Simulation summary

Compound	Case	Functional	Remark	Result
supported Nb_5 cluster on bare GaAs(110)	prior to any reaction with the substrate	r2SCAN+rVV10	this method missed its lab check; an atom lies within the surface; rests on an intact structure that is metastable against reacting with the surface; the flat form isn't level	heaped or upright form energy, taken relative to the flat-lying form -0.78 eV
[Au(CH2N5)2]- (solvent: water)	linear, singlet, ligand bound by 2 ring N; ligand, in any protonation state: 5-aminotetrazolate	ωB97M-V/SMD//B3LYP-D4 with no outer waters	-	HOMO level -8.644 eV; E_LUMO (possibly a diffuse state) 1.173 eV; implicit solvation energy -253.5 kJ/mol; dipole moment μ about the centre of mass 11.37 D
Si40O70 model of amorphous SiOₓ with x = 1.75	reaction Si-Si + NH3 → Si-NH2 + H-Si of one molecule with one Si-Si bond, at one 2.3 Å bond picked for a low product, with the attacked Si bonded to 3 O and 1 Si, and the leaving Si to 3 O and 1 Si at angles of 110°, 110° and 111° to the bond, at the transition state	r2SCAN+rVV10	the glass is a bond-switching model; other bonds change too	net charge on the attacked Si by Bader partitioning 3.12 e; net Bader charge on the departing Si 2.62 e; Bader charge of the nitrogen from the molecule -1.45 e; Bader charge of the transferred hydrogen -0.32 e
breaking of the Si-N bond by F⁻(aq) in silicon nitride modeled as the cluster SiF3-N(SiH3)2	plus 6 explicit H2O, etchant conc. 1 M, proceeding associatively	LC-ωPBE-D3(BJ)/SMD//B3LYP-D4	this method missed its lab check	G_rel of the 4th TS (Si–N bond-breaking step, 25 °C, separated reactants as reference) -30.0 kJ/mol; Gibbs free energy of the product complex relative to the separated reactants at 25 °C -56.0 kJ/mol
α-cristobalite SiO2(101) with a single-silanol surface concentration of 4.9 × 10¹⁴ cm⁻²	reaction O-SiHCl2* + OH → O-SiCl2* + H2O (hydrogen abstraction by a radical; following O-H* + SiHCl3 → O-SiHCl2* + HCl; the grafted Si is bonded to one O of the surface), A_cell = 1.63 nm²	RPBE//r2SCAN+rVV10	not checked against measurements	energy of reaction ΔEr (reactants and products both separated) -1.36 eV; ΔE (separated reactants → adsorbed products, before desorption) -1.43 eV; ΔE_des (gaseous product) 0.07 eV
unsupported 8-cation-layer (011) slab cleaved from ferroelectric o-ZrO2 (Pca21)	polar c axis, coverage of 1 HCl per 38 Å² on each face	r2SCAN+rVV10	not checked against measurements; the bare film is only metastable; it may have no barrier to the lower form; sensitive to the arrangement of H; only metastable	shift in bulk-based ionization potential from the bare-slab value (averaged over both surfaces) 2.08 eV
Ir(111), with a quarter layer of O in fcc hollows (2×2)	C atom (in C3H9AlN; bonded to 3 H and N; one of 3 alike) of reacted AlH3(NMe3) (split into C3H11AlN (on Ir and O) and H (on Ir)), coverage 0.98 per nm²	r2SCAN on r2SCAN+rVV10 geometries	other products may be lower	Bader effective charge of carbon in the ground state 0.24 e; spread of the C 1s initial-state shifts across like atoms (highest minus lowest) 0.09 eV
m-HfO2	S_O–W_Hf, charge 0, spin 1, on the O site with 3 Hf at a mean 2.08 Å, about C1 symmetry, nucleus: Hf with 7 O at 2.04 to 2.26 Å, 3.35 Å from the atom with the most spin	DD-PBE0 on HSE06 geometries	-	local spin population from Voronoi analysis 0.005 electrons